Computed values

Crystal  Symmetry  System  Theory  Remark  Transverse orbital magnetoresistance Δρ/ρ (averaged over three axes, with field times mean free path at 100 T nm) [%]  Transverse orbital magnetoresistance Δρ/ρ (averaged over three axes, with field times mean free path at 1000 T nm) [%]  Longitudinal orbital magnetoresistance Δρ/ρ (averaged over three axes, with field times mean free path at 100 T nm) [%]  Longitudinal orbital magnetoresistance Δρ/ρ (averaged over three axes, with field times mean free path at 1000 T nm) [%]
BaCd11  I41/amd  r2SCAN-optimized geometry  LAK + Boltzmann transport with a constant mean free path  not checked against measurements  4.2  71  2.2  24
Sc2Rh5GaB2  P4/mbm  r2SCAN structure  PBEsol + Boltzmann transport with a constant mean free path  not checked against measurements  3.0  70  1.6  34
Li2CuSn2  I41/amd  r2SCAN structure  r2SCAN+SOC + Boltzmann transport with a constant mean free path  not checked against measurements  2.0  46  0.83  17
LaIrGe3  I4mm  r2SCAN structure  r2SCAN + Boltzmann transport with a constant mean free path  not checked against measurements  0.82  29  0.42  11
Mo3Re2C  P4132  r2SCAN-optimized geometry  PBEsol + Boltzmann transport with a constant mean free path  not checked against measurements  4.7  95  2.7  35
LuAgPb  P-62m  r2SCAN-optimized geometry  LAK + Boltzmann transport with a constant mean free path  not checked against measurements  2.7  97  0.78  16
CaPt2  P63/mmc  r2SCAN-optimized geometry  PBEsol + Boltzmann transport with a constant mean free path  not checked against measurements  2.8  78  1.3  19
ZrIrSi  Pnma  r2SCAN structure, axes b < a < c  LAK + Boltzmann transport with a constant mean free path  not checked against measurements  1.1  34  0.76  19
Hf2Ag  I4/mmm  r2SCAN-optimized geometry  r2SCAN+SOC + Boltzmann transport with a constant mean free path  not checked against measurements  0.53  22  0.49  15
LaAu2Si2  I4/mmm  r2SCAN-optimized geometry  r2SCAN + Boltzmann transport with a constant mean free path  not checked against measurements  0.55  23  0.46  21
LuPtGa  Pnma  r2SCAN-relaxed structure, b < a < c  r2SCAN + Boltzmann transport with a constant mean free path  not checked against measurements  2.4  50  1.1  18
B2 MgTl  -  r2SCAN-optimized geometry  HSE06 + Boltzmann transport with a constant mean free path  not checked against measurements  1.7  41  0.77  14